DFT results

Task: estimate the DFT-r2SCAN result for CsAgIn2Te4 [P3121].
Answer: E$_f$ -0.58 eV atom⁻¹